DFT results

We ran PBE0-D3(BJ) on r2SCAN+rVV10 geometries on one N2 molecule in amorphous GeSe2 network (lowest-energy site in one cell, centered 3.3 Å from the nearest atom of the pristine glass, shortest contact N–Se 3.42 Å) (remark: not checked against measurements; a learned potential made the glass) and found that its solution energy (from the free gas, negative if bound) is -0.23 eV.
We ran transition-state theory on r2SCAN+rVV10 on the etch step F(g) → F (on its neighbour Si), with the surface's C-Si parted (the first reaction of F• near the C-Si back bond of (*Si)3CF) on 4H-SiC(000-1) surface terminated by one F on every topmost C atom (0.98 nm² surface cell) (remark: this method missed its lab check on barriers; another bond may react more easily; on the hexagonally stacked one of this polytype's two terraces; semilocal DFT tends to lower or remove radicals' barriers) and found that its log10 of the rate of crossing the barrier in s⁻¹ (from the gas at 1 Torr, per free site, 25 °C) is 5.0, its log10 of the rate of crossing the barrier in s⁻¹ (from the gas at 1 Torr, per free site, 250 °C) is 4.7, its log10 of the rate of crossing the barrier in s⁻¹ (from the gas at 1 Torr, per free site, 600 °C) is 4.6 and its log10 of the rate constant of crossing the barrier in s⁻¹ (from the adsorbed state, 25 °C) is 11.0.
When a bromine-on-oxygen substitution (BrO) in bixbyite In2O3 (Ia-3, cubic) (+2 charge state, S = 1/2, symmetry close to C1) is calculated with DD-PBE0 on HSE06 geometries, the net spin on all the Br atoms is 0.22 electrons, the net spin on all the In atoms is -0.01 electrons and the net spin on all the O atoms is 0.79 electrons.
When the bond-breaking step BH3* → BH2* + hydrogen adatom on molybdenum (110) with a preadsorbed N(CH3)2 density of 4.5 nm⁻² (surface cell area 1.12 nm²) is calculated with harmonic transition-state theory on optB88-vdW//rev-vdW-DF2 (remark: the same calculation in rev-vdW-DF2 missed its lab check on clean surfaces' barriers; the layer rearranges into a higher form than its reference, and a lower one may exist; any barrier to entering the layer is left out), the log10 of the reaction probability per collision from the gas (300 °C, if the layer doesn't block it) is 0.0.
When the ligand transfer F* + AlCl(CH3)2 → CH3* + AlFCl(CH3), which hands CH3 to a top Al atom (originally bonded to 6 F; already with 1 CH3 in place of as many F) on α-AlF3(01-12) at its sixfold site (1.92 nm² cell) is calculated with RPBE//r2SCAN+rVV10 (remark: r2SCAN+rVV10 missed its lab check on barriers; a lower path may exist; the product has a lower form), the overall barrier (largest rise from any state to a later one, desorption included) is 2.74 eV.
We ran HSE06 on F on O's site next to Y on Hf's site in monoclinic HfO2 (P21/c) (charge -1, spin 1/2, on the O site with 3 Hf at a mean 2.08 Å, about C1 symmetry) and found that its net spin on all the F atoms is 0.01 electrons, its net spin on all the Hf atoms is 0.64 electrons, its net spin on all the O atoms is 0.35 electrons and its net spin on all the Y atoms is 0.00 electrons.
When an Rh atom inserted into amorphous GeSe (defect charge 0, energetically preferred site of each cell, arithmetic mean over cells) is calculated with r2SCAN (remark: this method missed its lab check; a learned potential made the glass), the distance from Rh to its nearest atom is 2.37 Å.
We ran PBEsol on a 4-atom Zn cluster on bare GaN(10-10) (lowest form found, unreacted with the surface) (remark: the same calculation in r2SCAN+rVV10 missed its lab check) and found that its binding energy per atom against isolated adatoms (positive if bound) is 0.17 eV, its energy to detach one atom as an isolated adatom is 0.46 eV, its energy per atom relative to the bulk metal is 0.39 eV, its binding energy per atom against free atoms (positive if bound) is 1.19 eV and its energy to split into adsorbed clusters of 2 and 2 atoms is 0.63 eV.